Computed values

* monoclinic SrCaBi4O8 (Cm), (100) in-plane biaxial strain of -1.2%: optB88-vdW calculated band gap 2.7 eV